Computed values

Q: What does r²SCAN+rVV10//rev-vdW-DF2 give for MoO2(C2H5)Cl adsorbed on the Mo (110) facet (remark: the same calculation in rev-vdW-DF2 missed its lab check)?
A: The formation energy referenced to solid Mo and gas-phase CH4, HCl, H2O and H2 is -3.24 eV.

Q: What does HSE06 hybrid DFT give for the O-site N dopant in low-density a-InGaZnO4 (5.53 g/cc) (substituting for O that had bonds to Ga (1.83 Å), Zn (1.98 and 2.49 Å) and In (2.16 Å), n-type limit (EF at CBM), ½N2 and ½O2 reservoirs) (remark: a learned potential made the glass; not checked against measurements, and a related check on crystals missed; one site in one model)?
A: The formation energy of the defect in the +1 charge state is 6.03 eV and the formation energy of the defect in the -1 charge state is 3.82 eV.

Task: estimate the r²SCAN+rVV10//rev-vdW-DF2 result for Al(acac)(CH3) adsorbed on Rh(111) (acac: acetylacetonate) (remark: the same calculation in rev-vdW-DF2 missed its lab check; the slab's lower magnetic state isn't used).
Answer: E_f (vs. Al(s), CH4(g), H2O(g), H2(g)) 1.93 eV

Q: What does HSE06 hybrid DFT give for one N atom replacing one O atom in amorphous In-Ga-Zn oxide (In:Ga:Zn atomic ratio 1:3:2) (EF = EC, μ = ½E(N2) and ½E(O2), site with original d(O–Ga) = 1.84 Å, d(O–Zn) = 1.89 Å, d(O–In) = 2.16 Å) (remark: a learned potential made the glass; not checked against measurements, and a related check on crystals missed; a single hole may be bound too weakly; one site in one model; may include the glass's own relaxation)?
A: The formation energy of the defect in the 0 charge state is 4.47 eV.

Task: estimate the HSE06 hybrid DFT result for a Ga vacancy near the interface of Al2O3 on GaN(0001) (4.2 Å into the GaN from interface 2, the N face, (000-1), of GaN against Al2O3, at a site bonded to 4 N, Fermi level at the VBM of GaN, against α-Ga) (remark: one site in one model; the defect moves or rebonds away from this site; not converged with the cell's size; an unsure charge correction; a hybrid's energy for a metal is a doubtful reference; not checked against measurements).
Answer: formation energy, charge state +4 4.40 eV

Task: estimate the HSE06 (relaxed in HSE06) result for one F atom replacing one O atom in amorphous In-Ga-Zn oxide (In:Ga:Zn atomic ratio 2:1:1) (Fermi level at the conduction band edge, reference states ½F2 and ½O2, oxygen site with original nearest neighbors Zn (1.98 Å) and In (2.07, 2.15, 2.28 Å)) (remark: a learned potential made the glass; not checked against measurements; one site in one model).
Answer: formation energy of the defect in the +1 charge state -1.22 eV and formation energy of the defect in the -1 charge state -0.28 eV

Q: What does rev-vdW-DF2 give for C2H5 adsorbed on Si-terminated C49-TiSi2(021) (axes a < c < b) (remark: this method missed its lab check)?
A: The formation energy (reference species: CH4(g), H2(g)) is 0.39 eV.

Task: estimate the optB88-vdW//rev-vdW-DF2 result for SiHI2 adsorbed on the Si-terminated CoSi2(111) surface precovered with 16.1 Si atoms/nm² (supercell area of 1.12 nm²) (remark: the same calculation in rev-vdW-DF2 missed its lab check on clean surfaces).
Answer: formation energy w.r.t. HI(g) + SiH4(g) + H2(g) -2.43 eV